[r²SCAN] monoclinic In10GaSn (#5), +2.4% equibiaxial strain in (001): calculated band gap = 0.00 eV
[PBEsol] tetragonal ordered SrHf0.5Zr0.5O3 (#123), at p = 5 GPa: mean electron mass = 0.48 electron masses
[LDA] monoclinic TaSbO5 (#6): calculated smallest direct gap = 2.216 eV
[PBE] orthorhombic ordered Ta0.25Nb0.75Co3 (#25), under uniaxial strain of -3.6% in the [010] direction: calculated band gap = 0.00 eV
[r²SCAN] wurtzite zinc sulfide, (0001) plane strained biaxially by +2%, remaining dimensions unchanged: mean distance to the nearest neighbour = 2.357 Å, shortest distance from Zn to its first shell of neighbours = 2.357 Å, longest distance from Zn to its first shell of neighbours = 2.367 Å
[PET-OMAD-S (machine-learned potential)] hexagonal RbSr2AsI2 (#187): volume = 38.0 Å³ per atom
[EAM (force field)] orthorhombic Co2Cu2Al (#44), under uniaxial strain of -0.5% in the [100] direction (remark: doubtful: it relaxed to a cell whose proportions differ from the given one's by over 8%): energy relative to the unstrained cell = 0.094 meV/atom, uniaxial stress, positive in tension = -0.497 GPa
[PBEsol] trigonal Pb2FeSe2Te (#156): lattice constant a = 4.107 Å, lattice constant c = 10.44 Å, density = 8.230 g/cm³, mean distance to the nearest neighbour = 2.852 Å
[PET-OMat-S (machine-learned potential)] hexagonal InAlTe3 (#194), at p = 2 GPa: volume = 31.0 Å³ per atom
[TPSS] KIn2CAs (P4mm) (remark: doubtful): density of states within about 0.2 eV of the Fermi level = 0.128 states/eV per atom
[PBEsol] Pb4SnTe5 (I4/mmm): elastic Debye temperature = 192.6 K
[PBEsol] trigonal Ga2AlAsSb2 (#156), +1.5% equibiaxial strain in (0001): lattice constant a = 4.299 Å, lattice constant c = 10.27 Å, density = 4.901 g/cm³, mean distance to the nearest neighbour = 2.570 Å, shortest distance from Sb to its first shell of neighbours = 2.636 Å, longest distance from Sb to its first shell of neighbours = 2.650 Å
[r²SCAN] orthorhombic ThAl (#63), under uniaxial strain of +3.6% in the [100] direction: longest distance from Th to its first shell of neighbours = 3.362 Å, mean transverse strain = -1.014 %
[PBE+U] orthorhombic EuY4Ge2Si2 (#64): net moment = 0.00 μB per atom
[LDA] trigonal ScGe2InTe5 (#156): energy of formation = -0.44 eV per atom
[CHGNet 0.3.0+D3(BJ) (machine-learned potential)] zinc-blende copper(I) chloride (#216), -0.75% equibiaxial strain in (110): energy relative to the unstrained cell = 0.670 meV/atom, mean in-plane stress, positive in tension = -0.703 GPa
[PBEsol] orthorhombic TiWAs2 (#44), -0.5% equibiaxial strain in (010): volume = 16.0 Å³ per atom
[PBE] hexagonal Al4PNS3 (#187): volume = 17.2 Å³ per atom
[HSE06@PBE] InGa3Se3S (P3m1), -0.8% biaxial strain in the (0001) plane: calculated band gap = 1.60 eV
[PBE] B2 ScRu, under uniaxial strain of -1.2% in the [001] direction: density of states within about 0.2 eV of the Fermi level = 0.958 states/eV per atom, mean Fermi velocity = 4.969 10⁵ m/s, energy relative to the unstrained cell = 1.549 meV/atom, uniaxial stress, positive in tension = -2.379 GPa
[PBEsol] CdMgTe2 (P3m1) (remark: doubtful): static permittivity = 9.4
[r²SCAN] tetragonal ordered CdTe0.5Se0.5 (#115), -3.6% equibiaxial strain in (110): strain normal to the (110) plane = 4.832 %
[PBEsol] orthorhombic VMnAl2B2 (#38): net moment = 0.11 μB per atom
[LDA] tetragonal Ca3MgO4 (#123): shear modulus (Hill average) = 91.11 GPa, Young's modulus (Hill average) = 220.9 GPa, elastic constant C11 = 245.8 GPa, elastic constant C12 = 71.34 GPa, elastic constant C13 = 64.71 GPa